Mg4PdSb [#15] was studied in DFT (r2SCAN), where its average net Bader charge per Mg atom equals 1.43 e, its average net Bader charge per Pd atom equals -3.11 e and its average net Bader charge per Sb atom equals -2.60 e.
Within DFT (r2SCAN), BaRhZn2Ga [#123] is found to have an average net Bader charge per Ba atom of 1.23 e, an average net Bader charge per Rh atom of -1.15 e, an average net Bader charge per Zn atom of -0.03 e and an average net Bader charge per Ga atom of -0.02 e.
C18H11ClN2S [#2] was studied in r2SCAN+rVV10, where its average net Bader charge per C atom equals 0.10 e, its average net Bader charge per H atom equals 0.08 e, its average net Bader charge per N atom equals -1.27 e, its average net Bader charge per S atom equals 0.15 e and its average net Bader charge per Cl atom equals -0.26 e.
MnUSe3 [#63] was studied in DFT (r2SCAN), where its average net Bader charge per Mn atom equals 1.18 e, its average net Bader charge per U atom equals 1.97 e and its average net Bader charge per Se atom equals -1.05 e.
LiIn2NpCl6 [#12] was studied in r2SCAN+U, where its average net Bader charge per Li atom equals 0.92 e, its average net Bader charge per In atom equals 0.82 e, its average net Bader charge per Np atom equals 2.10 e and its average net Bader charge per Cl atom equals -0.78 e.
Within r2SCAN+rVV10, Y8PTe3Se3 [#166] is found to have an average net Bader charge per Y atom of 1.56 e, an average net Bader charge per P atom of -2.24 e, an average net Bader charge per Te atom of -1.59 e and an average net Bader charge per Se atom of -1.82 e.
Within r2SCAN+rVV10, Ba4SbTe2I [#10] is found to have an average net Bader charge per Ba atom of 1.38 e, an average net Bader charge per Sb atom of -1.85 e, an average net Bader charge per Te atom of -1.42 e and an average net Bader charge per I atom of -0.83 e.
PdPt14Ga [#38] was studied in DFT (r2SCAN), where its average net Bader charge per Pd atom equals 0.05 e, its average net Bader charge per Pt atom equals -0.07 e and its average net Bader charge per Ga atom equals 0.97 e.
Within DFT (r2SCAN), Zr6NbIr5 [#65] is found to have an average net Bader charge per Zr atom of 1.58 e, an average net Bader charge per Nb atom of -0.30 e and an average net Bader charge per Ir atom of -1.83 e.
Ca2Au17 [#166] was studied in DFT (r2SCAN), where its average net Bader charge per Ca atom equals 1.55 e and its average net Bader charge per Au atom equals -0.18 e.
ScMg2Pd2Zn2 [#12] was studied in DFT (r2SCAN), where its average net Bader charge per Sc atom equals 1.59 e, its average net Bader charge per Mg atom equals 1.55 e, its average net Bader charge per Pd atom equals -1.70 e and its average net Bader charge per Zn atom equals -0.64 e.
Ca2Au7Ge2 [#12] was studied in DFT (r2SCAN), where its average net Bader charge per Ca atom equals 1.47 e, its average net Bader charge per Au atom equals -0.50 e and its average net Bader charge per Ge atom equals 0.29 e.
W3MoTe2Se4S2 [P3m1] was studied in r2SCAN+rVV10, where its average net Bader charge per W atom equals 1.11 e, its average net Bader charge per Mo atom equals 1.07 e, its average net Bader charge per Te atom equals -0.31 e, its average net Bader charge per Se atom equals -0.56 e and its average net Bader charge per S atom equals -0.76 e.
ordered VGa0.25Al0.75 [#12] was studied in DFT (r2SCAN), where its average net Bader charge per V atom equals 0.34 e, its average net Bader charge per Ga atom equals -1.19 e and its average net Bader charge per Al atom equals -0.06 e.
Within DFT (r2SCAN), Ta4W3Mn [P4/mmm] is found to have an average net Bader charge per Ta atom of 0.70 e, an average net Bader charge per W atom of -0.72 e and an average net Bader charge per Mn atom of -0.64 e.
Within DFT (r2SCAN), Ni8Al2Sb [C2/m] is found to have an average net Bader charge per Ni atom of -0.53 e, an average net Bader charge per Al atom of 1.96 e and an average net Bader charge per Sb atom of 0.29 e.
Li8Hg3 [#166] was studied in DFT (r2SCAN), where its average net Bader charge per Li atom equals 0.85 e and its average net Bader charge per Hg atom equals -2.26 e.
Within r2SCAN+rVV10, AgCd2InSe4 [I-42m] is found to have an average net Bader charge per Ag atom of 0.32 e, an average net Bader charge per Cd atom of 0.81 e, an average net Bader charge per In atom of 1.15 e and an average net Bader charge per Se atom of -0.77 e.
Within DFT (r2SCAN), La2CuZn4Ge3 [#115] is found to have an average net Bader charge per La atom of 1.49 e, an average net Bader charge per Cu atom of -0.43 e, an average net Bader charge per Zn atom of 0.00 e and an average net Bader charge per Ge atom of -0.86 e.
olivine-type Mg2SiS4 was studied in DFT (r2SCAN), where its average net Bader charge per Mg atom equals 1.71 e, its average net Bader charge per Si atom equals 2.71 e and its average net Bader charge per S atom equals -1.53 e.
Within DFT (r2SCAN), Y2AlF9 [#164] is found to have an average net Bader charge per Y atom of 2.44 e, an average net Bader charge per Al atom of 2.65 e and an average net Bader charge per F atom of -0.84 e.
Within DFT (r2SCAN), LaY2Mg3Ir2Pt [Amm2] is found to have an average net Bader charge per La atom of 1.30 e, an average net Bader charge per Y atom of 1.65 e, an average net Bader charge per Mg atom of 1.45 e, an average net Bader charge per Ir atom of -2.78 e and an average net Bader charge per Pt atom of -3.37 e.
NaLaGa4S8 [Fddd] was studied in DFT (r2SCAN), where its average net Bader charge per Na atom equals 0.89 e, its average net Bader charge per La atom equals 2.00 e, its average net Bader charge per Ga atom equals 1.32 e and its average net Bader charge per S atom equals -1.02 e.
V2Pd5Pt4 [#10] was studied in DFT (r2SCAN), where its average net Bader charge per V atom equals 1.25 e, its average net Bader charge per Pd atom equals -0.04 e and its average net Bader charge per Pt atom equals -0.58 e.